According to r2SCAN meta-GGA, a Σ5(310) Mo GB with S_Mo at the loose site in a cell enlarged by a factor of 3 has an average segregation energy per defect of -1.68 eV, a grain-boundary energy γ_GB of 1.26 J/m2, an excess free volume of 0.532 Å and a grain boundary specific resistivity of 0.858 fΩ m².

According to kinetic Monte Carlo on the mean of r²SCAN and BEEF-vdW, O-covered Cu(111) prepared by dosing 30 L of O2 at 400 K (remark: a bulk oxide is more stable; a saddle wasn't confirmed) has an atomic oxygen coverage Θ of 0.22 ML.

At the ωB97M-V (PySCF, def2-TZVPD, basis: def2-QZVPPD) level, the formation of H3CH2Si–BF–NH2 from BF and H3CH2Si–NH2 by insertion shows an insertion barrier height of 20.97 kJ/mol.

According to PET-MAD (a learned potential, grain ang: 16, relaxed ang: 11), the Cu Σ9(114) GB (model 2) with an interstitial S atom at position 2 has an average segregation energy per defect of 0.17 eV and an excess free volume of 0.724 Å.